Calculated properties

compound  space group  method  volume per atom [Å³ per atom]
Au2ZnIn3  Pn-3m  optB88-vdW  23.5
NiAgCu5  R3m  EAM (force field)  12.7